{"compound": "ScSbO4", "space_group": "P2/c, #13", "method": "r2SCAN, of the electrons alone, at long wavelengths", "index of refraction (n)": 2.044, "optical birefringence": 0.087}
{"compound": "CaNi3Zn2", "space_group": "P6/mmm, #191", "method": "r²SCAN", "net magnetization [Bohr magnetons per atom]": 0.0}
{"compound": "SnGe4Te5", "space_group": "R3m, #160", "method": "r2SCAN+rVV10", "density ρ [g/cm3]": 6.20, "energy relative to the most stable decomposition products [meV/atom]": 28, "cohesive energy Ec [eV per atom]": 3.31}
{"compound": "LuScN2", "space_group": "P4/mmm, #123", "method": "HSE", "formation enthalpy [eV per atom]": -1.9}
{"compound": "InNbS2", "space_group": "P-6m2, #187", "method": "r²SCAN", "density ρ [g/cm3]": 5.41, "energy relative to the most stable decomposition products [meV/atom]": -25, "cohesive energy Ec [eV per atom]": 4.73, "electronic density of states at the Fermi level N(EF) [per eV per atom]": 0.38}
{"compound": "NaSrTl2", "space_group": "Fm-3m, #225", "method": "GGA-PBEsol", "density ρ [g/cm3]": 7.35, "electronic density of states at the Fermi level N(EF) [per eV per atom]": 0.54}
{"compound": "Li2ZrP2", "space_group": "P-3m1, #164", "method": "r²SCAN", "density ρ [g/cm3]": 3.25, "energy relative to the most stable decomposition products [meV/atom]": -23, "cohesive energy Ec [eV per atom]": 4.21, "electronic density of states at the Fermi level N(EF) [per eV per atom]": 0.03}
{"compound": "NH4BeF3", "space_group": "P21/c", "method": "BSE on r2SCAN", "linear dichroism at the Be 1s absorption edge [Mb]": 3.5, "BSE core-exciton binding energy of the first Be K-edge peak [eV]": 0.0}